Simulation summary

Lu2WO6 in No. 13, H at an interstitial site by r2SCAN with HSE06 band edges → number of unpaired electrons per defect of charge +1 0.00, number of unpaired electrons per defect of charge 0 1, number of unpaired electrons per defect of charge -1 0.00
CaVCrO4 in No. 14, randomly mixed alloy by r2SCAN+U → V/N 10.4 Å³ per atom
IGZO (InGaZnO4) in No. 10, O-site N neighboring antisite Zn on the Ga sublattice, chemically ordered alloy by PBE0 → (1-/2-) CTL above the VBM 3.01 eV
ordered Hf0.5Zr0.5O2 in No. 7, Zr-site La neighboring Hf-site Si, chemically ordered alloy by DFT-HSE06 (remark: shallow levels aren't counted) → minimum stable defect charge q -1 e